Calculated properties

HSE06-D3(BJ)//r2SCAN+rVV10 predicts that the reaction O-H* + Si(NCO)4 → O-Si(NCO)3* + HNCO at a full inhibitor layer of (dimethylamino)trimethylsilane (bound by SiMe3(NMe2) + H* → SiC3H9* + C2H7N; 2.8 per nm²) on amorphous SiO2 with 4.1 OH/nm² (slab cell with a surface area of 1.45 nm²) (remark: not checked against measurements; one patch of a glass that a learned potential made; the slab has a lower form) has an ETS relative to the separated reactants of 2.09 eV, an activation energy from the adsorbed state of 2.86 eV, a ΔETS, inhibited minus uninhibited surface, each at its best site of 1.84 eV, an E(adsorbed products) − E(separated reactants) of 0.08 eV and a reaction energy including product desorption, relative to the separated reactants of 0.40 eV. optB88-vdW//r2SCAN+rVV10 predicts that the reaction Mo(PhEt)2 → C16H19Mo* + H* (by C-H scission, on the surface's metal atoms; Mo(PhEt)2 = bis(ethylbenzene)molybdenum) at a full inhibitor layer of butanal (bound by butanal → C4H7O* + ½ H2; 5.6 per nm²), less one molecule per cell, on clean TiN(100) surface (slab cell with a surface area of 1.78 nm²) (remark: not checked against measurements; from a constrained structure, not a true saddle) has an ETS relative to the separated reactants of 1.38 eV.